DFT results

Q: What does r2SCAN with HSE06's shift give for amorphous As21S79 (remark: a learned potential made the glass)?
A: The n at 1550 nm is 2.318.

Q: What does r2SCAN with HSE06's shift give for amorphous Ge38Se27Te35 (remark: a learned potential made the glass)?
A: The n at 1550 nm is 3.566.